fragmentation of surface-bound CHCC into CH and C2 adsorbates on Si-terminated CoSi2(111) after preadsorption of 8.1 × 10¹⁴ O atoms/cm², 1.12 nm² cell by rev-vdW-DF2 (remark: this method missed its lab check on clean surfaces' barriers; the layer has a lower arrangement that the search missed; the barrier may be too high, as the path starts above the reactants' lowest state; the surface itself rearranges; counts from the reactant's rearranged layer; the top may be too high, as its layer is in a higher form than the reactant's; the search may have missed a lower arrangement of the layer; may include a further rebuilding of the surface) => energy of the transition state less that on the clean surface, both relative to the gas -0.70 eV
gas-phase reaction VO(OiPr)3 + H2O → VO(OH)(OiPr)2 + iPrOH by r2SCAN-D4//PBE0-D3(BJ) (remark: not checked against measurements) => reaction enthalpy at 298 K 18.7 kJ/mol
fluorinated m-ZrO2(-111) with 18.0 F/nm², reaction ZrH2* + F* + H2(g) → ZrH3* + HF(g) at a top Zr atom (originally bonded to already come out onto the surface, 6.4 Å from its site, and has 6 F), in a rebuilt form of the surface, 1.33 nm² cell by ωB97M-V//r2SCAN+rVV10 (remark: not checked against measurements; includes a rearrangement of the surface; the surface has many rebuilt forms, and lower ones may exist; the surface is metastable, as it has a lower form) => reaction energy of the ligand's uptake 1.72 eV
wurtzite AlN with Ca on 16.7% of the cation sites and Si on 16.7% of the cation sites, (0001) film at +1% biaxial strain, one quasi-random Al32Ca8Si8N48 cell by r2SCAN+rVV10 => effective coordination number of N 3.3, mean bond length of N 1.877 Å